Computed values

hexagonal barium rhenium hydride (BaReH9) [P6_3/mmc] by HSE06 => computed VBM–CBM gap 5.0 eV
orthorhombic KWO2N [Pbcm] by HSE06 => computed VBM–CBM gap 3.8 eV
LiNbTe2 [P21/m] by r²SCAN => computed VBM–CBM gap 0.0 eV
trigonal K2HfAs6O12 [P-3] by HSE06 => computed VBM–CBM gap 4.4 eV
rhombohedral Li3WO3N [R3m] by HSE06 => computed VBM–CBM gap 5.7 eV
trigonal SrCd2BrCl5 [P3m1] by r2SCAN+D3 => computed VBM–CBM gap 3.7 eV
cubic Cs2Pb2S3 [I2_13] by r²SCAN => computed VBM–CBM gap 1.7 eV
cubic antiperovskite Ni3GaN by r²SCAN => computed VBM–CBM gap 0.0 eV
tetragonal CeThO4 [P4/mmm] by HSE06 => computed VBM–CBM gap 3.3 eV
orthorhombic beryllium monoxide (BeO) [Pbca] by HSE06 => computed VBM–CBM gap 9.2 eV; vs observed: BeO (P63mc): band gap = 10.5 eV (300 K, average over anisotropy)
triclinic LiZnI5 [P1] by r²SCAN => computed VBM–CBM gap 1.9 eV
trigonal ScMgCuAsP [P3m1] by HSE06 => computed VBM–CBM gap 0.7 eV